We ran G0W0 from r²SCAN (with r²SCAN's spin-orbit coupling added) on wolframite-type ScNbO4 [P2/c] and found that its theoretical least direct gap by G0W0 with spin-orbit coupling is 5.52 eV and its theoretical excess of the least direct gap over the band gap by G0W0 with spin-orbit coupling is 0.04 eV.

We ran r²SCANh on BaTi3Nb4O17 [Cmcm] and found that its theoretical least direct gap is 3.75 eV, its theoretical band gap with spin-orbit coupling is 3.60 eV, its density is 4.90 g/cm³ and its energy above competing phases is 14 meV/atom.

We ran HSE06 on AsPO5 [P212121] and found that its electronic permittivity is 2.92, its lowest optical vibration at Γ is 50 cm⁻¹ and its highest vibration at Γ, with the longitudinal shift is 1208 cm⁻¹.

When Sn3Te4 [R-3m] is calculated with HSE06+D3, the share of the heat-carrying phonons' scattering that is by four-phonon collisions at 300 K by the Boltzmann equation in HSE06 is 8.2 %, the free path beyond which half of the heat is carried at 300 K by the Boltzmann equation in HSE06 is 18.5 nm and the rise in the lattice thermal conductivity in HSE06 at 300 K with one isotope of each element is 1.4 %.

When the (021) surface of Ba6Ag2Zn [Fmmm] is calculated with r2SCAN, the surface energy is 0.4 J/m².

We ran r2SCAN on ScInO3 [P63cm] and found that its net moment is 0.0 μB per atom.

We ran perturbation theory (r²SCAN) on CsKAg2Te2 [P-3m1] (temperature: 300, bands: hse06, carriers: holes, doping: 19) and found that its electronic permittivity, as AMSET was given it is 6.5.

We ran r2SCAN on Sc3MgAg4 [I4/mmm] (NM calculation) and found that its volume is 19 Å³ per atom.